First-principles data

r2SCAN run on Cd5Hg3S4Se4 (R3m) finished: volume = 27 Å³/atom
MACE-MPA-0 (machine-learned potential) run on Ge9Si5 (R3m, #160), -0.8% isotropic strain within the (0001) plane finished: volume = 22 Å³/atom
rev-vdW-DF2 run on Cd2SeTe3Zn2 (R3m, #160) finished: volume = 31 Å³/atom
MACE-MPA-0 (machine-learned potential) run on AgCu3Ni2Sn2 (Amm2, #38), at 8 GPa finished: volume = 14 Å³/atom
r2SCAN run on wurtzite Si0.5Ge0.5, +2.4% isotropic strain within the (10-10) plane finished: volume = 22 Å³/atom
PBE run on InGaN2 (P3m1) finished: volume = 14 Å³/atom
PBEsol run on Br2Ti (Fm-3m, #225) finished: volume = 23 Å³/atom
PBEsol run on Co4Cu (Cm, #8), uniaxial strain ε = -1% along [100] finished: volume = 10 Å³/atom